| crystal | space group | method | remark | result |
|---|---|---|---|---|
| Mg<sub>2</sub>Fe<sub>2</sub>Se<sub>5</sub> | P2/c, monoclinic | r2SCAN+rVV10 | - | site magnetic moment (max.) 3.30 μ_B; net magnetization 0.00 T; spin polarization ratio at the Fermi energy (absolute value) 0.00 %; energy change from FM to the most stable non-FM ordering -369 meV per magnetic atom |
| Sc<sub>3</sub>TiMnP<sub>5</sub> | P6<sub>3</sub>mc, hexagonal | r2SCAN+rVV10 | the magnetic order is undecided | site magnetic moment (max.) 3.63 μ_B; net magnetization 0.28 T; spin polarization ratio at the Fermi energy (absolute value) 57 %; energy change from FM to the most stable non-FM ordering -0.2 meV per magnetic atom |
| AgCuPdO2 | P2 | DFT (r2SCAN) | - | site magnetic moment (max.) 0.55 μ_B; net magnetization 0.00 T; spin polarization ratio at the Fermi energy (absolute value) 0.00 % |
| Mn<sub>2</sub>FeS<sub>3</sub> | P4/nmm, tetragonal | DFT (r2SCAN) | - | site magnetic moment (max.) 4.25 μ_B; net magnetization 0.00 T; spin polarization ratio at the Fermi energy (absolute value) 0.00 %; energy change from FM to the most stable non-FM ordering -112 meV per magnetic atom |
| Cu3O2(O2) | P-1 | hybrid DFT (HSE06) | - | site magnetic moment (max.) 0.71 μ_B; net magnetization 0.00 T; energy change from FM to the most stable non-FM ordering -29 meV per magnetic atom |
| TiTaCr | P3m1, trigonal | DFT (r2SCAN) | - | site magnetic moment (max.) 0.95 μ_B; net magnetization 0.01 T; spin polarization ratio at the Fermi energy (absolute value) 10 % |
| Mg<sub>3</sub>SbN | P6<sub>3</sub>/mmc, hexagonal | DFT (r2SCAN) | - | site magnetic moment (max.) 0.16 μ_B; net magnetization 0.02 T; spin polarization ratio at the Fermi energy (absolute value) 43 % |
| Gd2Zn2O5 | I-42d | DFT (r2SCAN) | the magnetic order is undecided | site magnetic moment (max.) 6.82 μ_B; net magnetization 0.00 T; energy change from FM to the most stable non-FM ordering -5 meV per magnetic atom |
| CuMgNi2O4 | I4/mcm | r2SCAN+U | - | site magnetic moment (max.) 1.66 μ_B; net magnetization 0.00 T; energy change from FM to the most stable non-FM ordering -76 meV per magnetic atom |
| LaCo<sub>2</sub>As<sub>3</sub> | Pbcm, orthorhombic | r2SCAN+rVV10 | the magnetic order is undecided | site magnetic moment (max.) 1.05 μ_B; net magnetization 0.10 T; spin polarization ratio at the Fermi energy (absolute value) 10 %; energy change from FM to the most stable non-FM ordering -22 meV per magnetic atom |
| InAl2TiO6 | P-31m | r2SCAN+U | - | site magnetic moment (max.) 0.24 μ_B; net magnetization 0.00 T; energy change from FM to the most stable non-FM ordering -48 meV per magnetic atom |
| Cu<sub>2</sub>Ni<sub>3</sub>S<sub>4</sub> | C2, monoclinic | r2SCAN+rVV10 | the magnetic order is undecided | site magnetic moment (max.) 0.62 μ_B; net magnetization 0.00 T; spin polarization ratio at the Fermi energy (absolute value) 0.00 %; energy change from FM to the most stable non-FM ordering -1 meV per magnetic atom |